{"formula": "amorphous indium gallium zinc oxide with an atomic ratio of In:Ga:Zn = 10:1:1", "case": "hydroxyl's O at interstitial H (charge +1)", "xc": "r2SCAN with a full core hole", "remark": "such values missed their lab check; a learned potential made the glass; some sites aren't minima in HSE06; some sites include a lasting rearrangement of the glass", "scatter (1σ) of the shift of the centroid of the O K-edge absorption (over 15 sites) [eV]": 0.19, "shift of the centroid of the O K-edge absorption (relative to the same atom without the defect, mean over the 4 sites where it's bonded to 2 In) [eV]": 1.03, "shift of the centroid of the O K-edge absorption (relative to the same atom without the defect, mean over the 4 sites where it's bonded to 2 In and 1 Zn) [eV]": 0.87, "shift of the centroid of the O K-edge absorption (relative to the same atom without the defect, mean over the 7 sites where it's bonded to 3 In) [eV]": 1.00}
{"formula": "amorphous indium gallium zinc oxide with an atomic ratio of In:Ga:Zn = 1:1:2", "case": "hydroxyl's O at interstitial H (charge +1)", "xc": "r2SCAN with a full core hole", "remark": "such values missed their lab check; a learned potential made the glass; some sites include a lasting rearrangement of the glass", "scatter (1σ) of the shift of the centroid of the O K-edge absorption (over 16 sites) [eV]": 0.24, "shift of the centroid of the O K-edge absorption (relative to the same atom without the defect, mean over the 3 sites where it's bonded to 1 Ga and 1 Zn) [eV]": 0.81, "shift of the centroid of the O K-edge absorption (relative to the same atom without the defect, mean over the 4 sites where it's bonded to 2 In and 1 Zn) [eV]": 0.90, "shift of the centroid of the O K-edge absorption (relative to the same atom without the defect, mean over the 3 sites where it's bonded to 1 In and 2 Zn) [eV]": 0.86}